Calculated properties

Within DD-PBE0 on HSE06 geometries, W_Zr in monoclinic zirconia (charge +1, spin 1/2, about C1 symmetry, nucleus: Zr with 7 O at 2.05 to 2.27 Å, 3.44 Å from the atom with the most spin) (remark: hardly checked against measurements for such a metal; the isotropic part lacks core polarization) is found to have an anisotropic component (A∥ − A_iso)/2 of the ⁹¹Zr hyperfine tensor of -1.19 MHz. Within hybrid DFT (HSE06), Al on Zr's site next to interstitial H in HfZrO4 [Pc] (polar orthorhombic phase, Hf and Zr in alternate (001) planes, charge -1, spin 1/2, about C1 symmetry, nucleus: Zr with 7 O at 2.06 to 2.28 Å, 3.47 Å from the atom with the most spin) (remark: hardly checked against measurements for such a metal; this charge is never the stable one; the orbital term is left out, and may be large; the isotropic part lacks core polarization) is found to have an anisotropic component (A∥ − A_iso)/2 of the ⁹¹Zr hyperfine tensor of -1.79 MHz.